{"formula": "V_Ga near the interface of SiO2 on the polar faces of Al0.25Ga0.75N", "case": "5.8 Å from interface 1 toward the Al0.25Ga0.75N bulk, metal-polar (0001) Al0.25Ga0.75N/SiO2 boundary, bonds to 4 N", "xc": "HISS", "remark": "one site in one model; the defect moves or rebonds away from this site; not converged with the cell's size; an unsure charge correction; the same calculation in HSE06 missed its lab check", "+4/+3 CTL relative to the Al0.25Ga0.75N VBM [eV]": 0.74, "+3/+2 CTL relative to the Al0.25Ga0.75N VBM [eV]": 1.02}
{"formula": "near-interfacial nitrogen vacancy in the Al2O3/Al0.25Ga0.75N(0001) system", "case": "1.5 Å into the Al0.25Ga0.75N from its (0001) gallium-face interface with Al2O3 (interface 1)", "xc": "DFT (r2SCAN)", "remark": "one site in one model; a metastable level in HSE06; the defect moves or rebonds away from this site; the same calculation in HSE06 missed its lab check", "+2/+1 CTL relative to the Al0.25Ga0.75N VBM [eV]": 1.03}